a free-standing (001) film of 6 cation layers cut from monoclinic (P21/c) ZrO2, with 2 NH3 taken up on each face per 27 Å² cell by r2SCAN on r2SCAN+rVV10 geometries (remark: not checked against measurements) => surface energy σ (mean of both faces, relative to the crystal and free NH3 at 0 K) 0.4 J m⁻², E_form from bulk monoclinic P21/c and free molecular NH₃ at 0 K 115.0 meV per cation, ΔE_ads per NH₃ vs. the bare slab (exothermic if negative) -0.979 eV
M-phase (P21/c) HfO₂ (111) film with 3 layers of metal ions and vacuum on both sides, 4 H₂O adsorbed on each surface per 49 Å² cell by HSE06 on r2SCAN+rVV10 geometries (remark: the same calculation in r2SCAN+rVV10 missed its lab check) => surface energy σ (mean of both faces, relative to the crystal and free H2O at 0 K) -0.1 J m⁻², ΔE_ads per H₂O vs. the bare slab (exothermic if negative) -1.067 eV
a free-standing (111) film of 8 cation layers cut from monoclinic (P21/c) Hf0.5Zr0.5O2, Hf and Zr in alternate planes, in-plane lattice relaxed, with areas as cut, bare by LDA on r2SCAN+rVV10 geometries (remark: not checked against measurements) => surface energy σ (mean of both faces) 1.5 J m⁻², total energy relative to the bulk m-phase (P21/c) 286.0 meV per cation, absolute vacuum-level difference between the two surfaces 0.03 eV